Calculated properties

Fe10InSn in C2/m by SevenNet-l3i5 (machine-learned potential) → shear modulus (Hill average) 39.77 GPa, Young's modulus (Hill average) 109.5 GPa, Poisson's ratio (Hill average) 0.376, longitudinal speed of sound in a polycrystal 4.921 km/s, transverse speed of sound in a polycrystal 2.191 km/s, elastic Debye temperature 311.2 K
HfMo3W2N6 in P3m1 by MACE-MPA-0 (machine-learned potential) → shear modulus (Hill average) 176.5 GPa, Young's modulus (Hill average) 456.7 GPa, elastic constant C11 566.9 GPa, elastic constant C12 263.0 GPa, elastic constant C13 230.6 GPa, elastic constant C33 754.0 GPa
HfSc$_3$Ru$_6$Ni$_2$ in R3m, No. 160 by PET-OMat-S (machine-learned potential) → shear modulus (Hill average) 63.60 GPa, Young's modulus (Hill average) 171.3 GPa, elastic constant C11 285.5 GPa, elastic constant C12 179.8 GPa, elastic constant C13 111.9 GPa, elastic constant C33 300.5 GPa
Zr$_3$S in P6$_3$22, No. 182 by LDA → shear modulus (Hill average) 41.73 GPa, Young's modulus (Hill average) 112.8 GPa, elastic constant C11 183.0 GPa, elastic constant C12 93.64 GPa, elastic constant C13 102.5 GPa, elastic constant C33 171.7 GPa
gallium monoselenide in Fm$\bar{3}$m, No. 225 by PET-MAD-S 1.6 (machine-learned potential) → shear modulus (Hill average) 26.51 GPa, Young's modulus (Hill average) 69.86 GPa, elastic constant C11 98.71 GPa, elastic constant C12 46.56 GPa, elastic constant C44 26.80 GPa, Poisson's ratio (Hill average) 0.318
Mn$_3$Ni$_2$ in P4/mmm, No. 123 by PBEsol (remark: doubtful) → shear modulus (Hill average) 61.14 GPa, Young's modulus (Hill average) 164.0 GPa, elastic constant C11 248.8 GPa, elastic constant C12 100.8 GPa, elastic constant C13 166.2 GPa, elastic constant C33 187.1 GPa
PdCuIn$_2$ in P$\bar{6}$m2, No. 187 by PET-OMat-S (machine-learned potential) → shear modulus (Hill average) 27.27 GPa, Young's modulus (Hill average) 74.50 GPa, elastic constant C11 107.5 GPa, elastic constant C12 85.54 GPa, elastic constant C13 68.78 GPa, elastic constant C33 184.9 GPa
URh₂Ga₂ in Fmmm by r2SCAN (remark: doubtful) → shear modulus (Hill average) 48.93 GPa, Young's modulus (Hill average) 130.4 GPa, highest zone-centre vibration of the computed cell 271.0 cm⁻¹, Poisson's ratio (Hill average) 0.332, longitudinal speed of sound in a polycrystal 4.231 km/s, transverse speed of sound in a polycrystal 2.122 km/s